Simulation summary

## chalcopyrite cadmium germanium arsenide, In-for-Ge substitution, substituted fraction x = 1/8
MACE-MPA-0+D3(BJ) (machine-learned potential) results
substitution energy E_sub: -0.01 eV

## HgGeSe (P3m1), (11-20) surface, 3.9 Å film
DFT-HSE06 results
calculated VBM–CBM gap: 1.54 eV

## In2ZnSiO6 (R-3, rhombohedral), Fe-for-Si substitution, substituted fraction x = 1/4
DFT-r2SCAN results
total spin magnetic moment of the cell: 1.999 μ_B
largest local magnetic moment (spin contribution): 1.824 μ_B

## theta-aluminum oxide, Ag-for-Al substitution (6-fold site), substituted fraction x = 1/12
DFT-r2SCAN results
total spin magnetic moment of the cell: 2 μ_B
largest local magnetic moment (spin contribution): 0.784 μ_B

## ZnHfMg, (100)-oriented slab, ≈8 Å thick, Mg → Ca substitution at the outermost Mg sites
WC results
work function φ: 2.23 eV

## W3MoSSe7 (Pm), neutral Se vacancy (site 6 of 7), 24-atom cell
DD-PBE0 results
calculated largest energy gap near the Fermi level: 0.543 eV
calculated HOMO-LUMO energy gap ΔEHL: 0.543 eV

## ordered In0.125Ga0.875As0.25Sb0.75 (P1, triclinic), neutral Sb vacancy (site 1 of 6), 32-atom cell, μi = μi(pure element)
DFT-HSE06 results
remark: doubtful: it includes the strain energy of another functional's geometry
ΔEf: 3.21 eV

## Pt2HfO6 (P-31m, trigonal)
r2SCAN+D3(BJ) results
reciprocal of the direction-averaged inverse hole effective mass: 2.094 m₀